Crystal; System; Method; Remark; Result
clean GaN(11-20); neutral Sb atom on N's site, 1.14 nm² cell; rev-vdW-DF2//r²SCAN+rVV10; "r2SCAN+rVV10 missed its lab check; includes a rearrangement of the surface"; "segregation energy from the fifth atomic layer to the second atomic layer (negative if favourable) -1.30 eV; segregation energy from the fifth atomic layer to the third atomic layer (negative if favourable) -0.48 eV"
diamond(110):H; neutral Al atom on C's site, slab model with a 1.07 nm² lateral cell; HSE06-D3(BJ)//r²SCAN+rVV10; "r2SCAN+rVV10 missed its lab check; includes a rearrangement of the surface"; segregation energy from the fifth atomic layer to the second atomic layer (negative if favourable) -1.49 eV
H-covered diamond(110); neutral As atom on C's site, 1.07 nm² cell; r²SCAN+rVV10; "this method missed its lab check; a carrier lies partly on the slab's underside; its electronic state is in doubt"; "segregation energy from the fifth atomic layer to the second atomic layer (negative if favourable) -0.99 eV; segregation energy from the fifth atomic layer to the third atomic layer (negative if favourable) -0.26 eV; segregation energy from the fifth atomic layer to the fourth atomic layer (negative if favourable) -0.05 eV; segregation energy from the fifth atomic layer to the top atomic layer, with that site's H gone to the gas as ½ H2 (negative if favourable) -5.47 eV"